Simulation summary

AsSb3STe5 [R3m, no. 160] | RPBE+D3(BJ) | calculated VBM–CBM gap 0.32 eV
Mn8Y3B6 [Fmmm, no. 69] | DFT (PBE) | maximum atom-resolved spin moment 1.960 μB
ordered Ba0.5Ca0.5TiO3 [P4/mmm, no. 123], biaxially strained by +1.5% in the (110) plane | rigid-ion Morse (force field) | volume per atom 12.4 Å3/atom
MgCdS2 [R-3m], +1.5% biaxial strain in the (0001) plane | PBE0@PBE | calculated VBM–CBM gap 2.95 eV
Al4AsSb3 [R3m], +1% biaxial strain in the (0001) plane | DFT (PBEsol) (remark: without LO-TO splitting) | highest phonon wavenumber at q = 0 (without LO–TO splitting) 350 cm-1
GeBiSbTe4, nanosheet, uniaxial strain of +3% parallel to the shortest primitive vector, no Poisson relaxation | DFT (PBE) | calculated direct gap E_g,dir 0.870 eV
PtHfS2Se2 [P2/m, no. 10], at the lattice parameters of TiPtS2Se2 | PBE+D3(BJ) (remark: doubtful) | density of electronic states g(E) within roughly 0.2 eV on either side of the Fermi level 0.077 states/eV per atom
ZrSn4Se10 [P-3m1, no. 164] | optB88-vdW | m_e* 0.42 m_0
Co4MoTi [F-43m, no. 216] | DFT-LDA | density of electronic states g(E) within roughly 0.2 eV on either side of the Fermi level 1.750 states/eV per atom | maximum atom-resolved spin moment 0.000 μB
ordered LiCl0.8Br0.2 [I4/mmm, no. 139] | DFT (PBEsol) | mass density 2.503 g cm⁻³ | mean nearest-neighbour distance 2.505 Å | a-axis lattice constant 3.642 Å | unit-cell edge length c 25.66 Å | average Li-site bond length (6 nearest neighbors) 2.572 Å
ordered Ta0.5Nb0.5Co3 [P-6m2, no. 187], +2.4% [0001] uniaxial strain, lateral dimensions fixed | PET-OMat-S (machine-learned potential) | energy difference ΔE with respect to the unstrained lattice 7.924 meV per atom | uniaxial stress (tension positive) 8.499 GPa
GeSSe, sheet | PW91 (remark: doubtful: the gap is so narrow that the bands may be crossed or inverted) | calculated direct gap E_g,dir 0.695 eV
B4N3P [P-6m2, no. 187] | DFT-LDA | volume per atom 10.0 Å3/atom
LiHV2O6 [R3], at 1.5 GPa | DFT (PBEsol) | volume per atom 8.5 Å3/atom
CaZn2P2 [P-3m1], -1.5% biaxial strain in the (11-20) plane | HSE06@PBE | calculated direct gap E_g,dir 1.850 eV
ordered Hf0.5Zr0.5SiO4 [I-4m2, no. 119], P = 15 GPa | PET-MAD-S 1.6 (machine-learned potential) | volume per atom 10.2 Å3/atom